formula & system & theory & remark & result \\
\hline
the reaction NH3* + O* → NH2* + OH* on Mo(110) & - & harmonic transition-state theory on optB88-vdW//rev-vdW-DF2 & the same calculation in rev-vdW-DF2 missed its lab check on barriers; the barrier may be too low, as DFT didn't follow the whole path; a lower minimum lies just before the saddle & 200 °C forward rate constant per site at unit coverages, log10(k/s⁻¹) 3.1; 300 °C forward rate constant per site at unit coverages, log10(k/s⁻¹) 4.7; 400 °C forward rate constant per site at unit coverages, log10(k/s⁻¹) 5.8 \\
decomposition of adsorbed SiF(CH3)3 to adsorbed SiF(CH3)2 and adsorbed CH3 on the Ru(0001) surface & - & harmonic transition-state theory on r2SCAN+rVV10//rev-vdW-DF2 & the same calculation in rev-vdW-DF2 missed its lab check on barriers & 200 °C forward rate constant, log10(k/s⁻¹) 4.8; 300 °C forward rate constant, log10(k/s⁻¹) 5.8; 400 °C forward rate constant, log10(k/s⁻¹) 6.4; common logarithm of the rate constant of the back reaction in s⁻¹ per site, at 300 °C and unit coverages -2.7; reactive sticking coefficient at 300 °C (log10) -4.5 \\
reaction Ir(cod)(Cp)* + O* → Ir(Cp)* + cyclo[CH(O)CH2CH2CHCHCH2CH2CH]* on Ir(111) & cod: 1,5-cyclooctadiene & harmonic transition-state theory on RPBE//rev-vdW-DF2 & the path may rise further; only an estimate, as no saddle converged & 200 °C forward rate constant per site at unit coverages, log10(k/s⁻¹) 12.7; 300 °C forward rate constant per site at unit coverages, log10(k/s⁻¹) 12.7; 400 °C forward rate constant per site at unit coverages, log10(k/s⁻¹) 12.7; common logarithm of the rate constant of the back reaction in s⁻¹ per site, at 300 °C and unit coverages 4.5 \\
reaction Rh(EtCp)(chd)* → Rh(cyclo[C(CHCH3)CHCHCHCH])(chd)* + H* on Rh(111) precovered with 10.2 H per nm² & 1.57 nm² cell, chd: 1,3-cyclohexadiene & harmonic transition-state theory on optB88-vdW//rev-vdW-DF2 & the same calculation in rev-vdW-DF2 missed its lab check on clean surfaces' barriers; may be too fast, as any rise to the separated fragments isn't counted & 200 °C forward rate constant, log10(k/s⁻¹) 8.8; 300 °C forward rate constant, log10(k/s⁻¹) 9.5; 400 °C forward rate constant, log10(k/s⁻¹) 10.0 \\